DFT results

SCAN predicts that alpha-BiFeO₃ (biaxially strained by -2.25% in the (0001) plane) has a computed energy band gap of 1.97 eV.